First-principles data

With DFT-PBEsol, we obtain for SrCaO2 (strontium calcium oxide) [P4/mmm, no. 123] a maximum zone-centre vibrational frequency of the computational cell of 375.1 cm⁻¹ and a mixing energy relative to SrO and CaO in the Fm-3m structure of 50.02 meV per atom.
With DFT-PBEsol, we obtain for Cs2SiAs2 [Ibam, no. 72] a maximum zone-centre vibrational frequency of the computational cell of 400.8 cm⁻¹.
Calculations on AlIn3N2PAs [P1, no. 1] with CHGNet 0.3.0 (machine-learned potential) yield a maximum zone-centre vibrational frequency of the computational cell of 453.3 cm⁻¹ and a mixing energy relative to In4N2PAs and Al4N2PAs in the I-4 structure of -26.82 meV per atom.
With r2SCAN+D3(BJ), we obtain for K2NaVO8 (potassium sodium vanadium oxide) [I-42m, no. 121] a maximum zone-centre vibrational frequency of the computational cell of 956.4 cm⁻¹.